Computed values

crystal, symmetry, system, method, remark, result
(2×1) reconstruction of clean Si(001), -, "band of the wag of SiH2 bonded to C and Ge (mixed with the rock of CH3 bonded to Si; Si-C stretch of CH3 bonded to Si; one mode per cell) at the reacting site after the step SiH3CH3(g) → SiH2CH3* + H* (at neighbouring atoms of two dimers in one row (bare Ge and bare Ge)), computational cell 2.4 nm² in area", rev-vdW-DF2, the product may have lower forms, harmonic normal-mode frequency 645 1/cm
Q³ α-cristobalite SiO₂(101) surface (4.9 SiOH nm⁻²), -, "band of the rock of CH3 bonded to C (mixed with the rock of CH2 bonded to C and N; N-C stretch of CH2 bonded to C and N; the highest in wavenumber of 7 such; one mode per cell) at the reacting site after the step O-H* + Hf(NEt2)4 → O-Hf(NEt2)3* + HNEt2, computational cell 1.6 nm² in area", rev-vdW-DF2, such values missed their lab check in r2SCAN+rVV10; the product may have lower forms, harmonic normal-mode frequency 1175 1/cm
β-Si₃N₄(0001) with surface densities of 6.0 nm⁻² for NH₂ and 6.0 nm⁻² for NH, -, "band of the bend of NH bonded to two Si (the highest in wavenumber of 3 such; one mode per cell) at the reacting site after the step N-HfCl3* + NH3 → N-HfCl2(NH2)* + HCl (earlier: HfCl4 binds at N-H and loses Cl as HCl), computational cell 1.5 nm² in area", rev-vdW-DF2, such values missed their lab check in r2SCAN+rVV10; the product may have lower forms, harmonic normal-mode frequency 1266 1/cm
clean W(110), -, "band of the up-and-down vibration of H bonded to three W (mixed with the in-plane vibration of H bonded to three W; one mode per cell) at the reacting site after the step EtSH → SEt* + H* (EtSH dissociates at a bond to H), computational cell 1.1 nm² in area", r²SCAN+rVV10, such values missed their lab check in r2SCAN+rVV10; the product may have lower forms, harmonic normal-mode frequency 1254 1/cm; harmonic frequency ω of the deuterated analog (D for H) 887 1/cm
cuprite (Cu₂O), -, "pair made of a N-on-O substitution and H at an interstitial site (N(O)–Hᵢ), charge 0, Cs symmetry, local vibrational mode: the 4th highest of 5, in a phonon gap", DFT (r2SCAN), "its lab check passed, but had no case like this; the structure may be metastable in r2SCAN", mode frequency (harmonic) 502 1/cm; harmonic LVM frequency (defect nitrogen as ¹⁵N instead of ¹⁴N) 493 1/cm
cubic Y₂O₃, -, "pair made of a Ca-on-Y substitution and a Si-on-Y substitution (Ca(Y)–Si(Y)), charge +1, C1 symmetry, local vibrational mode: the highest of 4, mainly a stretch of O-Si", PBEsol at r²SCAN's lattice, "its lab check passed, but had no case like this", mode frequency (harmonic) 768 1/cm
"H-saturated Ge(100)-2×1 (two H per dimer, one on each Ge)", -, "band of the skeletal bend at N bonded to two C and Ge (mixed with the motion of the slab's own bonds; skeletal bend at Ge bonded to three Ge and N; the lower in wavenumber of 2 such; one mode per cell) at the reacting site after the step Ge-H* + Hf(NEtMe)4 → Ge-NEtMe* + HfH(NEtMe)3, computational cell 1.3 nm² in area", rev-vdW-DF2, the product may have lower forms, harmonic normal-mode frequency 301 1/cm
tetragonal HfSiO₄, No. 141, "pair made of a N-on-O substitution and a P-on-Si substitution (N(O)–P(Si)), charge 0, Cs symmetry, local vibrational mode: the 2nd highest of 2, in a phonon gap", RPBE at r²SCAN's lattice, "its lab check passed, but had no case like this; may lie within the host's longitudinal optical band", mode frequency (harmonic) 690 1/cm
2H-WS₂, -, "pair made of a C-on-S substitution and a Mo-on-W substitution (C(S)–Mo(W)), 2H polytype, at the measured lattice, charge 0, Cs symmetry, local vibrational mode: the highest of 5", DFT (PBEsol), -, mode frequency (harmonic) 658 1/cm
clean Mo(110), -, "band of the rock of NH2 bonded to two Mo (one mode per cell) at the reacting site before the step NH2* → NH* + H* (earlier: NH2 is adsorbed alone), computational cell 1.1 nm² in area", rev-vdW-DF2, such values missed their lab check in r2SCAN+rVV10, harmonic normal-mode frequency 604 1/cm
clean Al(111), -, "band of the bend of CH bonded to two C (mixed with the bend of CH bonded to two C and Ru; bend of CH bonded to Al and two C; the 2nd highest in wavenumber of 6 such; one mode per cell) at the reacting site after the step RuCp2 → Ru(C5H5)* + C5H5*, computational cell 1.1 nm² in area", DFT (PBEsol), such values missed their lab check in r2SCAN+rVV10; the product may have lower forms, harmonic normal-mode frequency 1213 1/cm
baddeleyite (ZrO₂), -, "pair made of a C-on-O substitution and a La-on-Zr substitution (C(O)–La(Zr)), charge +3, at a 3-fold site of O, C1 symmetry, local vibrational mode: the 3rd highest of 3", RPBE at r²SCAN's lattice, "its lab check passed, but had no case like this; the structure may be metastable in r2SCAN", mode frequency (harmonic) 840 1/cm
otherwise clean Si0.25Ge0.75(001)-2×1, -, "band of the bend of SiH bonded to two Ge and Si (the lower in wavenumber of 2 such; one mode per cell) at the reacting site before the step Cl* + H* → HCl(g) (at neighbouring atoms of two dimers in one row (Si-Cl and Si-H)), computational cell 2.5 nm² in area", rev-vdW-DF2, -, harmonic normal-mode frequency 530 1/cm
anatase TiO₂(001) bearing 4.7 terminal OH per nm², -, "band of the bend of OH bonded to Ti (mixed with the torsion of OH bonded to Ti; the 3rd highest in wavenumber of 4 such; 2 modes per cell), computational cell 1.3 nm² in area", DFT (PBEsol), such values missed their lab check in r2SCAN+rVV10; the real surface's full reconstruction is left out, intensity-weighted band centre (harmonic) 816 1/cm
amorphous InGaZnO4 with 6.9 OH per nm², -, "band of the O-H stretch of OH bonded to In and Zr (mixed with the O-H stretch of OH bonded to Ga; one mode per cell) at the reacting site after the step O-ZrCl3* + H2O → O-ZrCl2(OH)* + HCl (earlier: ZrCl4 binds at O-H and loses Cl as HCl), 1.2 nm² cell", DFT (PBEsol), "such values missed their lab check in r2SCAN+rVV10; one small patch, and a learned potential made the glass; other bonds also changed, which the equation doesn't show; the product may have lower forms", harmonic normal-mode frequency 3709 1/cm
ZB InP, -, "pair made of a Be-on-In substitution and a P-site vacancy (Be(In)–V(P)), charge +2, C3v symmetry, local vibrational mode: the 4th highest of 4 found about its light atoms, 2-fold degenerate, in a phonon gap", DFT (r2SCAN), "its lab check passed, but had no case like this; the defect has a further local mode, which wasn't calculated; further local modes may be missing", mode frequency (harmonic) 230 1/cm
hydroxylated (1̄11) surface of monoclinic HfO₂ with 2.3 terminal OH/nm² and 2.3 bridging OH/nm², -, "band of the twist of CH2 bonded to C and Si (mixed with the rock of CH3 bonded to C; the lower in wavenumber of 2 such; one mode per cell) at the reacting site after the step O-H* + Si(nPr)Cl3 → O-Si(nPr)Cl2* + HCl, computational cell 1.3 nm² in area", DFT (PBEsol), such values missed their lab check in r2SCAN+rVV10; the product may have lower forms, harmonic normal-mode frequency 975 1/cm
sphalerite (ZnS), -, "pair made of an Al-on-Zn substitution and H at an interstitial site (Al(Zn)–Hᵢ), charge 0, C3v symmetry, local vibrational mode: the 3rd highest of 5, 2-fold degenerate", RPBE at r²SCAN's lattice, -, vibrational wavenumber in the harmonic approximation using a cell with 64 sites and a single k point 422 1/cm
zinc-blende AlAs, F-43m, "vacancy of As next to interstitial H, charge -1, Cs symmetry, local vibrational mode: the 2nd highest of 5, a bend or wag of H across its bonds to Al and Al", RPBE at r²SCAN's lattice, -, vibrational wavenumber in the harmonic approximation using a cell with 64 sites and a single k point 446 1/cm
periclase (MgO), -, "pair made of a B-on-Mg substitution and a Sc-on-Mg substitution (B(Mg)–Sc(Mg)), charge -1, Cs symmetry, local vibrational mode: the only one, mainly a stretch of O-B", PBEsol at r²SCAN's lattice, "its lab check passed, but had no case like this", mode frequency (harmonic) 1062 1/cm
clean Rh(111), -, "band of the bend of OH bonded to three Rh (mixed with the antisymmetric Rh-O stretch of OH bonded to three Rh; 2 modes per cell) at the reacting site after the step H2O → OH* + H* (H2O dissociates at a bond to H), computational cell 1.0 nm² in area", rev-vdW-DF2, such values missed their lab check in r2SCAN+rVV10; the product may have lower forms, intensity-weighted band centre (harmonic) 476 1/cm
zinc-blende SiC, -, "pair made of a B-on-Si substitution and H at an interstitial site (B(Si)–Hᵢ), 3C polytype, charge 0, C3v symmetry, local vibrational mode: the highest of 2, mainly a stretch of C-H", RPBE at r²SCAN's lattice, -, mode frequency (harmonic) 3047 1/cm
zinc-blende GaP, F-43m, "O on P's site next to interstitial H, charge 0, C3v symmetry, local vibrational mode: the 2nd highest of 4, shared by the defect's O and H, 2-fold degenerate", PBEsol at r²SCAN's lattice, the cell may be too small, vibrational wavenumber in the harmonic approximation using a cell with 64 sites and a single k point 497 1/cm
cubic BAs, No. 216, "pair made of an As-on-B antisite and H at an interstitial site (As(B)–Hᵢ), charge +1, C3v symmetry, local vibrational mode: the 2nd highest of 2, a bend or wag of H across its bond to As, 2-fold degenerate", DFT (r2SCAN), the cell may be too small, mode frequency (harmonic) 1119 1/cm; vibrational wavenumber in the harmonic approximation using a cell with 64 sites and a single k point 1113 1/cm; harmonic vibrational frequency of the deuterated defect (H → D) 823 1/cm